Calculated properties

Calculations on neutral La_Ba in RuLaBa2O6 (R-3) (30-atom cell, from the pure elements) with hybrid DFT (HSE06) (remark: not the ground state; doubtful: it includes the strain energy of another functional's geometry) yield a formation energy of -1.2 eV.
Calculations on a neutral Sb vacancy (site 1 of 3) in Sr2MgIr3Sb4 (P-4m2) (30-atom cell, from the pure elements) with r2SCAN+SOC (remark: doubtful: it includes the strain energy of another functional's geometry) yield a formation energy of 2.5 eV.
Calculations on the (11-20) surface of RhPd (P3m1) (9.5 Å film) with rev-vdW-DF2 yield a density of states within about 0.2 eV of the Fermi level of 1.848 states/eV per atom.
With hybrid DFT (HSE06), we obtain for a neutral Ca vacancy in CaCu2In (Pmma) (32-atom cell) a density of states within about 0.4 eV of the Fermi level of 0.319 states/eV per atom.
Calculations on a neutral Ge-on-Si antisite (site 1 of 3) in GeSi5 (P2/c) (48-atom cell, Ge-rich) with rev-vdW-DF2 (remark: doubtful: it includes the strain energy of another functional's geometry) yield a formation energy of 0.1 eV.
Calculations on MgZr3Co2 (P4/mmm) with hybrid DFT (HSE06) yield a calculated band gap of 0.0 eV.
With r2SCAN+D3(BJ)-ATM, we obtain for Mg2BaP2O8 (P-3) (remark: doubtful) a hole mass (harmonic mean over directions) of 6.818 m_e.
With r2SCAN+SOC, we obtain for a neutral Ti-on-Al antisite in Ti2MoAlC2 (P63mc) (48-atom cell, from the pure elements) (remark: doubtful: it includes the strain energy of another functional's geometry) a formation energy of 0.9 eV.